First-principles data

| crystal | case | method | remark | result |
|---|---|---|---|---|
| SiO₂ (amorphous, F coverage 4.1 nm⁻²) | etch step (*O)2SiF2 + FNO(g) → (*O)SiF3 + *ONO (FNO breaking the Si-O back bond), attack on the 1.61 Å bond of the Si with pre-reaction bonds to F (1.56, 1.58 Å) and O (1.60, 1.61 Å), in a cell of 1.45 nm² | HSE06-D3(BJ)//r2SCAN+rVV10 with a CCSD(T) cluster correction | r2SCAN+rVV10 missed its lab check on barriers; a lower path may exist; one patch of a glass that a learned potential made; one site of one small amorphous model; the surface is metastable, as it has a lower form | activation barrier (from the adsorbed state) 0.40 eV; transition-state energy (relative to the separated reactants) 0.13 eV; reverse barrier 0.26 eV; overall barrier (largest rise from any state to a later one) 0.40 eV |
| otherwise clean Si(001)-2×1 | reaction H* + H* → H2(g) (recombinative desorption) at neighbouring atoms of two dimers in one row (Si-H and Si-H), 2.36 nm² cell | RPBE//r2SCAN+rVV10 | r2SCAN+rVV10 missed its lab check on barriers; a bare dimer is flat rather than buckled in some state; the reference surface relaxed to a lower form | activation barrier 2.06 eV; reverse barrier (from the adsorbed products) 0.15 eV |